Simulation summary

ordered InSe₀.₂₅S₀.₇₅ in Cm / r2SCAN+D3(BJ) / cell volume per atom 27.3 A^3/atom
ordered Si₀.₄₃₇₅Ge₀.₅₆₂₅ in P3m1, +0.8% uniaxial strain parallel to [0001] / DFT (PBEsol) / cell volume per atom 21.6 A^3/atom
Ba-Ag-Cu compound Ba₂AgCu in R3m, (11-20) biaxial strain, ε = -1% / HSE06 hybrid DFT / cell volume per atom 39.7 A^3/atom
AgAlSiO₄ in I-4 / DFT (PBEsol) / cell volume per atom 13.3 A^3/atom